Calculated properties

KNbO3 (Amm2) was studied in GGA-PBE, where its maximum first-shell bond length around oxygen equals 2.006 Å.
TiO2(B) (C2/m) (+0.8% biaxial strain in the (001) plane) was studied in GGA-PBE, where its maximum first-shell bond length around oxygen equals 2.156 Å and its lattice strain Δd/d_0 of the (001) planes equals -0.665 %.
Within r²SCAN, Ti3O5 (C2/m) (-1% biaxial strain in the (100) plane) is found to have a maximum first-shell bond length around oxygen of 2.181 Å and a lattice strain Δd/d_0 of the (100) planes of 1.225 %.
Within r²SCAN, ZnInAlO4 (Imma) (-3% uniaxial strain along [010]) is found to have a maximum first-shell bond length around oxygen of 2.166 Å and an average transverse strain of 0.876 %.
ordered Hf0.5Zr0.5O2 (No. 7) (+2% biaxial strain in the (100) plane) was studied in LDA, where its maximum first-shell bond length around oxygen equals 2.271 Å and its lattice strain Δd/d_0 of the (100) planes equals -1.586 %.
MgZn2O3 (Imm2) (+2.4% uniaxial strain along [001]) was studied in GGA-PBEsol, where its maximum first-shell bond length around oxygen equals 1.983 Å and its average transverse strain equals -1.016 %.
Within r²SCAN, ordered Hf0.25Ti0.25Zr0.5O2 (No. 2) (+1.5% biaxial strain in the (001) plane) is found to have a maximum first-shell bond length around oxygen of 2.127 Å and a lattice strain Δd/d_0 of the (001) planes of -1.165 %.
YScO3 (yttrium scandate) (No. 62) was studied in GGA-PBE, where its maximum first-shell bond length around oxygen equals 2.554 Å.
ordered WGe0.5Si0.5O4 (No. 47) was studied in GGA-PBE, where its maximum first-shell bond length around oxygen equals 2.017 Å.
Within GGA-PBEsol, SrY2CoO5 (No. 71) (+1.2% biaxial strain in the (001) plane) is found to have a maximum first-shell bond length around oxygen of 2.392 Å and a lattice strain Δd/d_0 of the (001) planes of -0.747 %.
Within GGA-PBE, beta-lithium sulfate (No. 14) (-1% uniaxial strain along [010]) is found to have a maximum first-shell bond length around oxygen of 1.494 Å and an average transverse strain of 0.326 %.
Within GGA-PBE, ordered Ga1.5Al0.5O3 (No. 8) (+3% biaxial strain in the (001) plane) is found to have a maximum first-shell bond length around oxygen of 2.139 Å and a lattice strain Δd/d_0 of the (001) planes of -1.514 %.